DFT results

Compound	Case	Method	Remark	Smallest bonded Al–O distance [Å]	Longest Al–O bond [Å]	Surface–adsorbate Al–Cl bond length [Å]
bare amorphous Al2O3	surface Al atom (bonded to 4 O, and to Cl of the adsorbate; 1.0 Å below the adsorbate-free surface's top heavy atom) beside reacted SiCl4 (split into Cl2Si (on O) and 2 × Cl (on Al)), coverage 0.90 per nm²	r2SCAN+rVV10	one small patch, and a learned potential made the glass; other products may be lower	1.80	1.90	2.20